Simulation summary

[r²SCAN+rVV10] perovskite KTaO3, (111) film at 0% biaxial strain, space group Pm-3m, pseudocubic axes a ≤ b ≤ c (remark: not checked against measurements): cell parameter a = 3.982 angstrom, b = 3.982 angstrom, c lattice parameter = 3.982 angstrom, volume per formula unit = 63.14 Å³, average cation–anion–cation bond angle between linked octahedra = 180.0 degrees
[r²SCAN+rVV10] wurtzite GaN with 33.3% Lu on the cation sublattice, (0001) film, εxx = εyy = +2%, single SQS cell (Ga32Lu16N48) (remark: not checked against measurements): unit-cell parameter a = 3.425 angstrom, c-axis lattice constant = 5.147 angstrom
[LDA] Sc,Mo-codoped polar orthorhombic Hf0.5Zr0.5O2 (Pca2₁) with 12.5% Sc and 6.25% Mo on the cation sites, relaxed lattice parameters and positions (zero stress), one Hf13Zr13Sc4Mo2O64 SQS, no configurational averaging (remark: not checked against measurements): unit-cell parameter a = 5.191 angstrom, lattice parameter b = 4.978 angstrom, c-axis lattice constant = 5.001 angstrom
[GGA-PBEsol] rock-salt MgO with 1 Sc and 1 Li on Mg sites in a 16-formula-unit supercell, lowest-energy configuration found, zero stress, space group I4/mmm, pseudocubic axes with a ≤ b ≤ c (remark: not checked against measurements): cell parameter a = 4.220 angstrom, b = 4.220 angstrom, c lattice parameter = 4.230 angstrom, volume per formula unit = 18.83 Å³
[LDA] rock salt-type AlN:Ga,Y (8.33% Ga, 8.33% Y, relative to all cations), relaxed lattice parameters and positions (zero stress), one Al40Ga4Y4N48 SQS, no configurational averaging (remark: not checked against measurements): unit-cell parameter a = 4.120 angstrom
[LDA] planar-constrained hexagonal h-GaN with 8.33% of the cations replaced by Mg and 8.33% by Si, epitaxially strained to the (0001) plane of the wurtzite phase at +2% biaxial strain, single Ga40Mg4Si4N48 SQS (remark: not checked against measurements): unit-cell parameter a = 3.209 angstrom, c-axis lattice constant = 4.738 angstrom
[LDA] rock salt-type AlN:Ga,La (4.17% Ga, 4.17% La, relative to all cations), relaxed lattice parameters and positions (zero stress), one Al44Ga2La2N48 SQS, no configurational averaging (remark: not checked against measurements): unit-cell parameter a = 4.098 angstrom
[r²SCAN] Lu-doped polar orthorhombic HfO2 (Pca2₁) with Lu on 6.25% of cation sites and charge-compensating vacancies on 1.56% of O sites, (111) film, εxx = εyy = -2%, single SQS cell (Hf30Lu2O63) (remark: not checked against measurements): unit-cell parameter a = 5.203 angstrom, lattice parameter b = 5.005 angstrom, c-axis lattice constant = 5.061 angstrom
[r²SCAN] polar orthorhombic (Pca21) Hf0.25Zr0.75O2 with Mg on 3.12% of the cation sites and compensating vacancies on 1.56% of the O sites, stress-free, one quasi-random Zr24Hf7MgO63 cell (remark: not checked against measurements): unit-cell parameter a = 5.269 angstrom, lattice parameter b = 5.060 angstrom, c-axis lattice constant = 5.099 angstrom
[GGA-PBEsol] Be/Ge co-doped zinc-blende GaN (4.17% Be and 4.17% Ge, as fractions of cation sites), relaxed lattice parameters and positions (zero stress), one Ga44Be2Ge2N48 SQS, no configurational averaging (remark: not checked against measurements): unit-cell parameter a = 4.476 angstrom
[r²SCAN] layered hexagonal (held flat) ZnO with Cd on 25% of the cation sites, clamped to the wurtzite phase's (0001) plane at -3% biaxial strain, one quasi-random Zn36Cd12O48 cell (remark: not checked against measurements): unit-cell parameter a = 3.230 angstrom, c-axis lattice constant = 5.740 angstrom
[GGA-PBEsol] planar-constrained hexagonal h-ZnO with 16.7% of the cations replaced by Li and 16.7% by Ga, relaxed lattice parameters and positions (zero stress), one Zn32Li8Ga8O48 SQS, no configurational averaging (remark: not checked against measurements): unit-cell parameter a = 3.407 angstrom, c-axis lattice constant = 4.380 angstrom
[GGA-PBEsol] 8-formula-unit SrTiO3 perovskite supercell with 2 Ca substituted for Sr and 2 Hf for Ti, single stress-free SQS cell, P1, axes apc ≤ bpc ≤ cpc (remark: not checked against measurements): cell parameter a = 3.909 angstrom, b = 3.909 angstrom, c lattice parameter = 3.959 angstrom, volume per formula unit = 60.51 Å³
[GGA-PBEsol] B1-phase Zn0.67Mg0.33O with In occupying 12.5% of the cation sites and 6.25% of the cation sites vacant for charge compensation, relaxed lattice parameters and positions (zero stress), one Zn23Mg16In6O48 SQS, no configurational averaging (remark: not checked against measurements): unit-cell parameter a = 4.304 angstrom
[GGA-PBEsol] planar-constrained hexagonal h-AlN with 12.5% of the cations replaced by Sr and 12.5% by Ti, relaxed lattice parameters and positions (zero stress), one Al36Sr6Ti6N48 SQS, no configurational averaging (remark: not checked against measurements): unit-cell parameter a = 3.486 angstrom, c-axis lattice constant = 4.222 angstrom
[LDA] anatase-type TiO2 with Ti-site co-doping by 1 Y and 1 Sb per 16 formula units, lowest-energy config. found, stress σ = 0, s.g. C2, ideal anatase axes a ≤ b (remark: not checked against measurements): cell parameter a = 3.774 angstrom, b = 3.774 angstrom, c lattice parameter = 9.671 angstrom, volume per formula unit = 34.43 Å³, maximum deviation from 90° of the angles between lattice vectors = 0.1 degrees
[r²SCAN] zinc blende AlN with Sb on 4.17% of the cation sites, stress-free, one quasi-random Al46Sb2N48 cell (remark: not checked against measurements): unit-cell parameter a = 4.400 angstrom
[LDA] In/Lu co-doped zinc-blende AlN (4.17% In and 4.17% Lu, as fractions of cation sites), relaxed lattice parameters and positions (zero stress), one Al44In2Lu2N48 SQS, no configurational averaging (remark: not checked against measurements): unit-cell parameter a = 4.395 angstrom
[LDA] B/La co-doped zinc-blende AlN (4.17% B and 4.17% La, as fractions of cation sites), relaxed lattice parameters and positions (zero stress), one Al44B2La2N48 SQS, no configurational averaging (remark: not checked against measurements): unit-cell parameter a = 4.359 angstrom
[r²SCAN] Tb-doped polar orthorhombic Hf0.5Zr0.5O2 (Pca2₁) with Tb on 6.25% of cation sites and charge-compensating vacancies on 1.56% of O sites, relaxed lattice parameters and positions (zero stress), one Hf15Zr15Tb2O63 SQS, no configurational averaging (remark: not checked against measurements): unit-cell parameter a = 5.283 angstrom, lattice parameter b = 5.069 angstrom, c-axis lattice constant = 5.109 angstrom
[r²SCAN+rVV10] rutile-type TiO2 with 2 substitutional Al on the Ti sublattice and 1 vacancy on the O sublattice per 8-formula-unit cell, most stable configuration found, (110)-oriented film at 50% of the strain needed to lattice-match IrO2, Cm symmetry, axes of the ideal rutile cell (a ≤ b) (remark: not checked against measurements; the film keeps a shear from its dopants' order): cell parameter a = 4.491 angstrom, b = 4.491 angstrom, c lattice parameter = 3.058 angstrom
[r²SCAN] rock salt-type AlN:Mg,Mo (6.25% Mg, 2.08% Mo, relative to all cations), relaxed lattice parameters and positions (zero stress), one Al44Mg3MoN48 SQS, no configurational averaging (remark: not checked against measurements): unit-cell parameter a = 4.064 angstrom
[r²SCAN+rVV10] Sc-doped wurtzite ZnO with Sc on 8.33% of cation sites and charge-compensating vacancies on 4.17% of cation sites, relaxed lattice parameters and positions (zero stress), one Zn42Sc4O48 SQS, no configurational averaging: unit-cell parameter a = 3.266 angstrom, c-axis lattice constant = 5.112 angstrom
[r²SCAN+rVV10] cubic (zinc blende) Al0.67Sc0.33N with 2.08% cation substitution by Si and 2.08% anion substitution by C, relaxed lattice parameters and positions (zero stress), one Al31Sc16SiCN47 SQS, no configurational averaging (remark: not checked against measurements): unit-cell parameter a = 4.530 angstrom
[r²SCAN] rock salt AlN with In on 4.17% of the cation sites and La on 4.17% of the cation sites, stress-free, one quasi-random Al44In2La2N48 cell (remark: not checked against measurements): unit-cell parameter a = 4.154 angstrom
[LDA] nitrogen-doped polar orthorhombic Hf0.5Zr0.5O2 (space group Pca2_1), N on 3.12% of anion sites, compensating V_O on 1.56% of O sites, (111) film, εxx = εyy = +2%, single SQS cell (Hf16Zr16O61N2) (remark: not checked against measurements): unit-cell parameter a = 5.246 angstrom, lattice parameter b = 5.041 angstrom, c-axis lattice constant = 5.060 angstrom
[GGA-PBEsol] wurtzite ZnS with 41.7% Mg on the cation sublattice, relaxed lattice parameters and positions (zero stress), one Zn28Mg20S48 SQS, no configurational averaging (remark: not checked against measurements): unit-cell parameter a = 3.878 angstrom, c-axis lattice constant = 6.315 angstrom
[LDA] rock salt GaN with Ca on 25% of the cation sites and Nb on 12.5% of the cation sites, stress-free, one quasi-random Ga30Ca12Nb6N48 cell (remark: not checked against measurements): unit-cell parameter a = 4.468 angstrom
[RPBE] PtAl2 (platinum dialuminide) (No. 225), fluorite-type structure, under 2 GPa hydrostatic tension: a-axis lattice constant = 6.010 angstrom [measured: PtAl2 (cF12, Fm-3m) at ambient pressure: a = 5.92 Å]
[GGA-PBEsol] BaTiO3 crystallized in a perovskite lattice, P4mm film in (001) orientation, in-plane lattice locked to LaNiO3, pseudocubic axes labeled so that a ≤ b (remark: not checked against measurements): cell parameter a = 3.796 angstrom, b = 3.796 angstrom, c lattice parameter = 4.432 angstrom, volume per formula unit = 63.85 Å³, average cation–anion–cation bond angle between linked octahedra = 167.4 degrees
[r²SCAN+rVV10] vacancy-compensated Si-doped Zn0.67Mg0.33O in the layered hexagonal phase, kept flat, with 2.08% Si and 2.08% vacancies per cation site, relaxed lattice parameters and positions (zero stress), one Zn30Mg16SiO48 SQS, no configurational averaging (remark: not checked against measurements): unit-cell parameter a = 3.441 angstrom, c-axis lattice constant = 4.313 angstrom
[GGA-PBEsol] Ga/Lu co-doped zinc-blende AlN (8.33% Ga and 8.33% Lu, as fractions of cation sites), relaxed lattice parameters and positions (zero stress), one Al40Ga4Lu4N48 SQS, no configurational averaging (remark: not checked against measurements): unit-cell parameter a = 4.445 angstrom